Computed values

Crystal  Symmetry  System  Functional  Remark  Surface formation energy [J/m^2]
monoclinic Hg2CdTe3  No. 9  (010) facet, 13.8 Å slab  DFT (PBEsol)  -  0.22
tetragonal Cu2Pd  No. 139  (001) facet, 4.5 Å slab  DFT (PBEsol)  -  1.94
cubic AlRuVTa  No. 216  (110) facet, 6.6 Å slab  DFT (r2SCAN)  -  2.63
tetragonal Al2Zn2Mg  No. 139  (100) facet, 11.6 Å slab  hybrid DFT (HSE06)  doubtful: it includes the strain energy of another functional's geometry  1.07
rhombohedral AgBa2Si  No. 160  (11-20) facet, 4.6 Å slab  DFT (r2SCAN)  -  0.54
trigonal SnPbMgS3  No. 156  (11-20) facet, 4.0 Å slab  DFT (LDA)  doubtful: it includes the strain energy of another functional's geometry  0.35
SrAs  P-6m2  (11-20) surface, 9.6 Å film  DFT (r2SCAN)  -  0.83
hexagonal AlGa2Sb3  No. 186  (10-10) facet, 3.7 Å slab  hybrid DFT (HSE06)  -  0.42
orthorhombic AlIn2Sb3  No. 36  (010) facet, 9.1 Å slab  HISS  doubtful: it includes the strain energy of another functional's geometry  0.30
tetragonal WTa2  No. 139  (001) facet, 9.8 Å slab  hybrid DFT (HSE06)  doubtful: it includes the strain energy of another functional's geometry  2.78
tetragonal Co4FeMn5  No. 123  (110) facet, 4.0 Å slab  PBEsol+SOC  doubtful: it includes the strain energy of another functional's geometry  2.91
Hf2Zr2CN  Cmmm  (100) surface, 11.3 Å film  hybrid DFT (HSE06)  doubtful: it includes the strain energy of another functional's geometry  2.22
InGa2Al2N5  I4mm  (110) surface, 4.3 Å film  DFT (r2SCAN)  -  1.02
monoclinic TiEuO3Cl  No. 12  (110) facet, 10.7 Å slab  SevenNet-l3i5 (machine-learned potential)  -  0.53
tetragonal Zn5Sc4Sr  No. 123  (110) facet, 9.6 Å slab  SevenNet-0 (machine-learned potential)  -  0.83
Ti6C5O  C2/m  (010) surface, 9.1 Å film  MACE-MPA-0 (machine-learned potential)  -  3.94
Ti3NbRu4  P4/mmm  (110) surface, 10.8 Å film  hybrid DFT (HSE06)  doubtful: it includes the strain energy of another functional's geometry  2.72
monoclinic SnVS4  No. 14  (001) facet, 9.3 Å slab  DFT (PBEsol)  -  0.40
orthorhombic NiScP  No. 62  (100) facet, 6.3 Å slab  DFT (LDA)  doubtful: it includes the strain energy of another functional's geometry  2.32
OsAl  Pm-3m  (110) surface, 10.6 Å film  SevenNet-l3i5 (machine-learned potential)  -  2.30
Y2NBi  P4/nmm  (100) surface, 11.3 Å film  MACE-MPA-0 (machine-learned potential)  -  0.94
orthorhombic Pd3Co3Fe  No. 44  (010) facet, 5.3 Å slab  DFT (PBEsol)  -  2.40
trigonal IrMgSrO6  No. 149  (11-20) facet, 7.8 Å slab  DFT (r2SCAN)  -  0.56
orthorhombic PdRa2O3  No. 71  (001) facet, 20.2 Å slab  DFT (r2SCAN)  -  0.43
tetragonal AlCo2Ti3  No. 123  (110) facet, 8.0 Å slab  DFT (r2SCAN)  doubtful: it includes the strain energy of another functional's geometry  1.98
tetragonal NiCo3Mn4  No. 139  (100) facet, 4.0 Å slab  DFT (r2SCAN)  -  2.35
trigonal IrRu2Sc3  No. 164  (10-10) facet, 3.9 Å slab  DFT (r2SCAN)  -  2.03
hexagonal Ni3W  No. 194  (0001) facet, 8.4 Å slab  MACE-MPA-0 (machine-learned potential)  -  2.54
CaVGe3  P63/mmc  (10-10) surface, 15.9 Å film  DFT (r2SCAN)  -  0.97
tetragonal Al4Co2Ru3Nb  No. 99  (110) facet, 8.5 Å slab  DFT (r2SCAN)  doubtful: the cells may be in different spin or electronic states, so their differences needn't come from the stated change  2.24
hexagonal AlIrLu  No. 189  (10-10) facet, 6.0 Å slab  DFT (PBEsol)  -  1.75
CaYCu2Ge2  P-3m1  (11-20) surface, 6.3 Å film  DFT (r2SCAN)  -  1.44